Computed values

With r2SCAN meta-GGA, we obtain for Y2TeSe [#160] (remark: doubtful) a mean magnitude of the group velocity on the Fermi surface of 2.936 10⁵ m/s.